First-principles data

cubic BN (F-43m) containing 1.3×10²¹ cm⁻³ substitutional Ge on N sites (1.56% site fraction), periodic array of neutral dopants, at the undoped r2SCAN lattice, site symmetry 3m, no spin-orbit coupling | HSE06 on r2SCAN geometries (remark: not checked against measurements; another form is close in energy, and other methods may prefer it) | normalized valence-band group velocity (to the undoped band), corrected for dopant-superlattice folding, at the one-hole-per-dopant level 0.85 | unfolded VB spectral weight retention at the one-hole-per-dopant level 83 % | fraction of valence-band states on Ge at the Fermi energy set by one hole per dopant 1.1 % | fraction of undoped valence-band states on the atom that the dopant replaces, at EF for one hole per dopant 1.3 %
amorphous In-Ga-Zn oxide (In:Ga:Zn = 2:3:1), O atom (bonded to 2 In and 1 Ga at 1.82 to 2.13 Å), defect-free, quenched sample 4 | LAK on r2SCAN geometries (remark: such values missed their lab check; a learned potential made the glass) | ¹⁷O quadrupolar coupling constant C_Q 4.77 MHz
In-Zn-O in the amorphous phase (In:Zn at. ratio 1:5), O atom (neighbours Zn at 1.84 Å (which has 4 O), Zn at 1.98 Å (4 O), Zn at 2.05 Å (5 O), In at 2.16 Å (6 O)), defect-free, quenched sample 3, 1 eV broadening, energy scale calibrated to ZnO's measured peak | r2SCAN with half a core hole (remark: such values missed their lab check; a learned potential made the glass) | oxygen K-edge photoabsorption onset (defined by σ reaching 0.25 Mb) 531.80 eV | intensity-weighted mean energy of the O K-edge absorption (528–548 eV) 539.19 eV | O K-edge XAS peak position (1st of 3 peaks) 533.8 eV | E_peak (O K-edge XAS, 2nd of 3 peaks) 538.1 eV | energy of the 3rd of 3 peaks in the O K-edge XAS spectrum 540.7 eV
the reactant complex of the gas-phase ligand exchange WH2Cl3 + AlH3 → WH3Cl2 + AlH2Cl, doublet | r2SCAN-D4//ωB97X-D3(BJ) (remark: not checked against measurements; a structure keeps a stray imaginary mode; strong spin-orbit coupling is left out) | 298 K enthalpy referenced to the isolated reactants -126.5 kJ/mol
In-Ga-O in the amorphous phase (In:Ga at. ratio 1:2), O atom (bonded to 2 In and 2 Ga; 2.58 Å from the defect) at an O vacancy (charge +2; the missing O was bonded to 1 In and 2 Ga; nearest metals Ga at 2.1 Å, Ga at 2.2 Å, In at 2.9 Å, In at 3.3 Å and Ga at 3.4 Å) | r2SCAN (remark: not checked against measurements; a learned potential made the glass; without the cell's charged background, about 0.2 eV higher per unit of positive charge; with the core hole its sign may differ) | O 1s XPS binding energy shift (initial-state approximation) referenced to the mean of all O sites in the defect-free film 0.41 eV | O 1s binding energy shift without final-state effects, relative to the same atom in the absence of the defect 0.28 eV
polar orthorhombic (Pca21) ZrO2 with Al on 6.25% of the cation sites and Cl on 3.12% of the anion sites, stress-free, one quasi-random Zr30Al2O62Cl2 cell | HSE06 (remark: not checked against measurements) | computed E_gap (counting any defect levels) 5.47 eV
amorphous Mo30Si45C25 (a-Mo30Si45C25), melt-quenched | PBEsol (remark: some light atoms bonded to each other; a learned potential made the glass) | g(EF) 0.39 states/(eV atom)
polar-oriented GaN with SiO2 overlayers, Ga atom (bonded to 3 N at 1.96 to 2.00 Å; 0.0 Å from the defect's centre; 0.7 Å into the GaN from the interface at the Ga face (0001) of GaN) at a Ga dangling bond (backed by three N) (charge 0; spin moment 1 μB; 0.7 Å into the GaN from the interface at the Ga face (0001) of GaN) in a stack | HSE06 ΔSCF (remark: atoms' shifts narrowly missed their lab check; one small model of the interface; the mean of any spin-split line) | Ga 2p core-level shift (CLS) from the mean binding energy inside the GaN in the absence of the defect -0.46 eV
In-Zn-O in the amorphous phase (In:Zn at. ratio 2:1), H atom (neighbours In at 1.86 Å (which has 5 O), Zn at 2.21 Å (4 O); nearest O at 2.61 and 2.83 Å) at an O vacancy holding two H (charge +2; as one H on metal and a hydroxyl; the missing O was bonded to 2 In and 2 Zn; nearest metals Zn at 2.2 Å, In at 2.2 Å, Zn at 2.3 Å, In at 2.6 Å and In at 2.9 Å) | r2SCAN (remark: such values missed their lab check, which had only other elements; a learned potential made the glass; includes a lasting rearrangement of the glass) | C_Q(²H) 0.040 MHz | ηQ 0.04
zero-bias junction of w-Al0.67Sc0.33N(0001) with Ti-terminated TiN(111) on both sides, 8 cation planes thick, ordered alloy with zigzag chains of the rarer cation, rock-salt TiN strained to fit the film, single domain, with Mg in place of all the outermost cations at its top interface, polarized away from the top interface | PBEsol on r2SCAN+rVV10 geometries (remark: the same calculation in HSE06 missed its lab check; the electrode is strained by up to 5.6%) | electron Schottky barrier height with polarization pointing away from the interface 1.35 eV | electron Schottky barrier height with polarization pointing toward the interface 1.44 eV | hole Schottky barrier height with polarization pointing away from the interface 1.49 eV | Φp (P pointing toward the interface) 1.40 eV
surface reaction Co(CH2CHCH)(CO)3_ads → Co(CO)3_ads + CH2CHCH_ads at the Co/Si-terminated (110) surface of CoSi2 | harmonic transition-state theory on rev-vdW-DF2 (remark: this method missed its lab check on barriers; further bonds break past the saddle) | log₁₀ of the forward rate constant kf (s⁻¹) at 200 °C 11.4 | log₁₀ of the forward rate constant kf (s⁻¹) at 300 °C 11.8 | log₁₀ of the forward rate constant kf (s⁻¹) at 400 °C 12.0 | log10 of the backward rate constant in site⁻¹ s⁻¹ at 300 °C and unit coverages -0.3
V_O near the a-La2O3/a-HfO2 interface, 1.3 Å into the amorphous HfO2 from interface 1, at a site bonded to 3 Hf + 1 La | r2SCAN (remark: one site in one model; the glass itself may hold the carrier; not converged with the cell's size; the same calculation in HSE06 missed its lab check) | E(0/-2) − EV, with EV of amorphous La2O3 3.50 eV
cubic OsAl (Pm-3m), phosphorus interstitial defect, under 1 bar each of PH3 and H2, if no compound forms | r2SCAN (remark: not checked against measurements) | common logarithm of the equilibrium P-to-host atom ratio in solid solution at 100 °C -48.9 | common logarithm of the equilibrium P-to-host atom ratio in solid solution at 400 °C -26.9 | common logarithm of the equilibrium P-to-host atom ratio in solid solution at 800 °C -16.6
amorphous phase of In-Ga-Zn-O with 2:1:1 cation stoichiometry, In atom (bonded to 5 O; to 6 O without the defect; 2.35 Å from the defect) at an O vacancy (charge 0; the missing O was bonded to 2 In, 1 Ga and 1 Zn; nearest metals Ga at 2.2 Å, Zn at 2.2 Å, In at 2.3 Å, In at 2.6 Å and In at 3.0 Å) | r2SCAN (remark: not checked against measurements; a learned potential made the glass; includes a lasting rearrangement of the glass; with the core hole its sign may differ) | In 1s XPS binding energy shift (initial-state approximation) referenced to the mean of all In sites in the defect-free film 0.15 eV | In 1s binding energy shift without final-state effects, relative to the same atom in the absence of the defect 0.42 eV
ordered Hf0.5Zr0.5O2 (Pc), carbon incorporated on the oxygen sublattice next to silicon incorporated on the hafnium sublattice, polar orthorhombic phase, Hf and Zr in alternate (001) planes, charge +2, on the O site with 2 Hf at 2.12 to 2.24 Å and 2 Zr at 2.15 to 2.26 Å | r2SCAN (remark: such values missed their lab check) | O 1s binding energy shift relative to defect-free bulk in the initial-state approximation (single atom 3.3 Å from the defect centre) 0.34 eV | O 1s binding energy shift relative to defect-free bulk in the initial-state approximation (single atom 3.4 Å from the defect centre) 0.46 eV | O 1s binding energy shift relative to defect-free bulk in the initial-state approximation (single atom 3.5 Å from the defect centre) 0.22 eV
ZrSi2 (Cmcm), interstitial P, most stable site, P taken from P2 gas | r2SCAN+rVV10 on rescaled r2SCAN geometries (remark: not checked against measurements) | solution energy without ZPE correction 1.85 eV | E_sol incl. r2SCAN ZPE 1.88 eV
conversion of [Hf(C2H3O2)(OH)5]²⁻ and C2H4O2 to [Hf(C2H3O2)2(OH)4]²⁻ and H2O in the aqueous phase, ligand, in any protonation state: acetate | PBE0-D3(BJ)/SMD//B3LYP-D4 with no outer waters (remark: not checked against measurements, and ωB97M-V/SMD's mean absolute error on binding constants is 9.3 log units) | log K at 25 °C 5.5
Ga_Sn in a puckered SnSe single layer without substrate | rev-vdW-DF2 (remark: one charge is never the lowest in HSE06 (negative U); such values missed their lab check) | E(+/0) - E_VBM 0.43 eV | donor ionization energy (+/0) 0.58 eV | ε(+1/0) vs. vacuum -4.11 eV | acceptor ionization energy (0/-) 0.27 eV | E_CBM - E(0/-) 0.74 eV | ε(0/-1) vs. vacuum -4.27 eV
diamond cubic Si (Fd-3m), C on Si's site next to Sb on Si's site, net spin 0 μB at charge +1 and 1 μB at charge 0 | HSE06 (remark: the pair isn't bound at some charges; from an extrapolated curve; such barriers missed their lab check, and real ones can be far lower) | classical electron capture barrier at charge +1 from the configuration coordinate diagram 0.02 eV | ΔEb for hole capture, q = 0 (classical, from potential energy curves along the configuration coordinate) 0.10 eV
a single Co adatom on Al(111) with Sn in a quarter of its top layer | r2SCAN+rVV10 (remark: the adatom is metastable, as it's lower once it enters or rearranges the surface; functionals disagree on its spin; the added element's arrangement is assumed) | energy change on exchange with a top-layer atom -1.400 eV
alpha-quartz SiO2 (P3_221), aluminum incorporated on the silicon sublattice next to hafnium incorporated on the silicon sublattice, charge 0, spin 1/2, about C1 symmetry, nucleus: Hf with 4 O at 1.90 to 2.01 Å, part of the defect, 2.01 Å from the atom with the most spin | HSE06 (remark: HSE06, which gave the structure, may spread the hole too far; the isotropic part lacks core polarization) | ¹⁷⁷Hf isotropic hyperfine parameter a_iso -19.3 MHz | ¹⁷⁷Hf anisotropic hyperfine parameter b (A∥ = a + 2b) 5.33 MHz
monoclinic HfO2 (P2_1/c), tin incorporated on the hafnium sublattice next to tungsten incorporated on the hafnium sublattice, charge -1, spin 1/2, about C1 symmetry, nucleus: Sn with 6 O at 2.06 to 2.39 Å, part of the defect, 3.43 Å from the atom with the most spin | r2SCAN on HSE06 geometries (remark: this charge is never the stable one; may be spin-contaminated) | net spin within the atom's Voronoi cell -0.346 electrons
amorphous phase of In-Ga-Zn-O with 1:4:1 cation stoichiometry, H atom (neighbours Ga at 1.61 Å (which has 3 O), Ga at 2.05 Å (4 O); nearest O at 2.51 and 2.55 Å) at an O vacancy holding two H (charge +2; as one H on metal and a hydroxyl; the missing O was bonded to 2 Ga and 1 Zn; nearest metals Ga at 1.8 Å, Ga at 1.9 Å, Zn at 2.6 Å, Ga at 2.9 Å and Ga at 3.7 Å) | r2SCAN (remark: such values missed their lab check, which had only other elements; a learned potential made the glass) | C_Q(²H) 0.080 MHz | ηQ 0.03
amorphous Al2SiO5, reaction Si-O + H2 → Si-H + H-O of one molecule with one Si-O bond, at one 1.64 Å bond picked as typical, with the attacked Si bonded to 4 O, and the leaving O to 1 Si and 2 Al at angles of 128° and 132° to the bond | rev-vdW-DF2 on r2SCAN+rVV10 geometries (remark: barely checked against measurements; a learned potential made the glass; other bonds change too; probably about 0.2 eV too low, to judge by coupled cluster on molecules; the search is unsure in glasses with a metal) | ΔE‡ (relative to the separated gas molecule and glass) 2.70 eV | barrier to reaction from the molecule's energetically most favourable state beside the bond 2.59 eV